Computed values

ordered GeSe₀.₇₅S₀.₂₅ (space group P1̄) | r2SCAN+rVV10 (remark: the crystal is unstable) | energy to give off solid Se: 0.40 eV per Se atom
ordered CdTe₀.₂₅Se₀.₇₅ (space group P4̄m2) | r2SCAN+rVV10 | energy to give off solid Se: 1.43 eV per Se atom
AlGeSe (space group R3̄m) | r2SCAN+rVV10 (remark: the crystal is unstable) | energy to give off solid Se: 1.72 eV per Se atom
Sr27Se20S6 (space group Fm-3m) | r2SCANh (remark: the crystal is unstable) | energy to give off solid Se: 4.80 eV per Se atom
ScSiSe (space group P3̄m1) | r2SCAN+rVV10 (remark: the crystal is unstable) | energy to give off solid Se: 1.36 eV per Se atom